{"formula": "Nb4N3", "sg": "I4/mmm", "case": "Ta migration by the vacancy mechanism, on Nb's site, paired with a vacancy of Nb, rich limits set by the pure elements or spontaneous vacancies, ignoring other compounds", "xc": "r²SCAN", "remark": "this method missed its lab check; diffusion in real samples may be far faster", "activation energy of diffusion with equilibrium vacancies (Nb-rich) [eV]": 5.15, "activation energy of diffusion with equilibrium vacancies (N-rich) [eV]": 3.52}
{"formula": "IrO₂", "sg": "P4₂/mnm", "case": "rhodium diffusion by exchange with a vacancy, substitutional on the Ir site, paired with an Ir vacancy, chemical potentials limited by the elemental phases or spontaneous vacancy formation, competing compounds neglected", "xc": "optB86b-vdW on r2SCAN geometries", "remark": "the same calculation in r2SCAN missed its lab check; diffusion in real samples may be far faster", "activation energy of diffusion with equilibrium vacancies (Ir-rich) [eV]": 7.44, "activation energy of diffusion with equilibrium vacancies (O-rich) [eV]": 4.60}
{"formula": "Zr", "sg": "P6₃/mmc", "case": "tin diffusion by exchange with a vacancy, replacing zirconium, with a zirconium-site vacancy as its partner", "xc": "RPBE on r2SCAN geometries", "remark": "the same calculation in r2SCAN missed its lab check on differences between solutes", "activation energy of diffusion with equilibrium vacancies [eV]": 2.79, "activation energy of diffusion at a fixed vacancy concentration [eV]": 0.74}
{"formula": "AuAl₂", "sg": "Fm3̄m", "case": "hafnium diffusion by exchange with a vacancy, substitutional on the Al site, paired with an Al vacancy, chemical potentials limited by the elemental phases or spontaneous vacancy formation, competing compounds neglected", "xc": "r²SCAN", "remark": "this method missed its lab check; diffusion in real samples may be far faster", "activation energy of diffusion with equilibrium vacancies (Au-rich) [eV]": 2.16, "activation energy of diffusion with equilibrium vacancies (Al-rich) [eV]": 2.89}
{"formula": "TaN", "sg": "P6̄m2", "case": "rhodium diffusion by exchange with a vacancy, substitutional on the Ta site, paired with a Ta vacancy, chemical potentials limited by the elemental phases or spontaneous vacancy formation, competing compounds neglected", "xc": "optB86b-vdW on r2SCAN geometries", "remark": "the same calculation in r2SCAN missed its lab check; diffusion in real samples may be far faster", "activation energy of diffusion with equilibrium vacancies (Ta-rich) [eV]": 6.40, "activation energy of diffusion with equilibrium vacancies (N-rich) [eV]": 3.73}
{"formula": "Pd₂Si", "sg": "P6̄2m", "case": "germanium diffusion by exchange with a vacancy, substitutional on the Pd site, paired with a Pd vacancy, chemical potentials limited by the elemental phases or spontaneous vacancy formation, competing compounds neglected", "xc": "RPBE on r2SCAN geometries", "remark": "the same calculation in r2SCAN missed its lab check; diffusion in real samples may be far faster", "activation energy of diffusion with equilibrium vacancies (Pd-rich) [eV]": 2.02, "activation energy of diffusion with equilibrium vacancies (Si-rich) [eV]": 1.03}
{"formula": "Ni₃Si", "sg": "Pm3̄m", "case": "sodium diffusion by exchange with a vacancy, substitutional on the Ni site, paired with a Ni vacancy, chemical potentials limited by the elemental phases or spontaneous vacancy formation, competing compounds neglected", "xc": "RPBE on r2SCAN geometries", "remark": "the same calculation in r2SCAN missed its lab check; an upper bound; diffusion in real samples may be far faster", "activation energy of diffusion with equilibrium vacancies (Ni-rich) [eV]": 2.09, "activation energy of diffusion with equilibrium vacancies (Si-rich) [eV]": 1.53}
{"formula": "MoSi₂", "sg": "I4/mmm", "case": "vanadium diffusion by exchange with a vacancy, substitutional on the Mo site, paired with a Mo vacancy, chemical potentials limited by the elemental phases or spontaneous vacancy formation, competing compounds neglected", "xc": "RPBE on r2SCAN geometries", "remark": "the same calculation in r2SCAN missed its lab check; may not be converged with the cell's size; an upper bound; diffusion in real samples may be far faster", "activation energy of diffusion with equilibrium vacancies (Mo-rich) [eV]": 9.40, "activation energy of diffusion with equilibrium vacancies (Si-rich) [eV]": 8.02}
{"formula": "NiSi", "sg": "Pnma", "case": "Cd migration by the vacancy mechanism, on Si's site, paired with a vacancy of Si, axes b < a < c, rich limits set by the pure elements or spontaneous vacancies, ignoring other compounds", "xc": "r²SCAN", "remark": "this method missed its lab check; an upper bound; diffusion in real samples may be far faster", "activation energy of diffusion with equilibrium vacancies (Ni-rich) [eV]": 2.14, "activation energy of diffusion with equilibrium vacancies (Si-rich) [eV]": 3.09}
{"formula": "OsAl", "sg": "Pm3̄m", "case": "antimony diffusion by exchange with a vacancy, substitutional on the Al site, paired with an Al vacancy, chemical potentials limited by the elemental phases or spontaneous vacancy formation, competing compounds neglected", "xc": "PBEsol on r2SCAN geometries", "remark": "the same calculation in r2SCAN missed its lab check; an upper bound; diffusion in real samples may be far faster", "activation energy of diffusion with equilibrium vacancies (Os-rich) [eV]": 5.89, "activation energy of diffusion with equilibrium vacancies (Al-rich) [eV]": 6.59}
{"formula": "TiSi", "sg": "Pnma", "case": "platinum diffusion by exchange with a vacancy, Ti-site substitution plus Ti vacancy, b < c < a cell convention, element-rich limits at the elemental phases or spontaneous vacancy onset, ignoring other compounds", "xc": "r²SCAN", "remark": "this method missed its lab check; diffusion in real samples may be far faster", "activation energy of diffusion with equilibrium vacancies (Ti-rich) [eV]": 6.16, "activation energy of diffusion with equilibrium vacancies (Si-rich) [eV]": 4.55}
{"formula": "TiB2", "sg": "P6/mmm", "case": "Os migration by the vacancy mechanism, on Ti's site, paired with a vacancy of Ti, rich limits set by the pure elements or spontaneous vacancies, ignoring other compounds", "xc": "RPBE on r2SCAN geometries", "remark": "the same calculation in r2SCAN missed its lab check; may not be converged with the cell's size; diffusion in real samples may be far faster", "activation energy of diffusion with equilibrium vacancies (Ti-rich) [eV]": 9.68, "activation energy of diffusion with equilibrium vacancies (B-rich) [eV]": 6.57}